DFT results

| formula | symmetry | theory | bulk modulus [GPa] |
|---|---|---|---|
| NbV14W | Cmmm | r2SCAN meta-GGA | 158 |
| VSb3Se8 | R-3m | r2SCAN+rVV10 | 34 |